Crystal  Symmetry  System  Functional  Result
MgCdZn2O4  No. 111  -  PBEsol+D3  calculated max. energy gap near EF 0.871 eV; calculated E_LUMO − E_HOMO 0.871 eV
Pb2Sn4S3Se3  P3m1  neutral S-on-Sn antisite (site 4 of 4), 36-atom cell  SOGGA  calculated E_LUMO − E_HOMO 0.000 eV